Computed values

Calculations on Sr3Hf2O7 (space group Ccce) with r²SCAN yield a density of 6.96 g/cm³.
With r²SCAN, we obtain for CuMgP2O7 (space group P21/c) a mean electron effective mass of 36.00 m_e.
With r²SCAN + SOC, we obtain for V2Fe3 (space group I4/mmm) a magnetic anisotropy constant of -0.70 MJ/m³, a magnetic anisotropy energy of -0.054 meV per magnetic atom and a spin magnetisation of 0.72 T.
With r²SCAN, we obtain for AgRu(SO4)2 (space group C2/m) a gap slope with pressure of 4.5 meV/GPa, a computed gap slope with log volume of -0.18 eV, a computed least direct gap slope with log volume of -0.13 eV, a log moment slope with log volume of -0.02 and a hydrostatic bulk modulus of 40.1 GPa.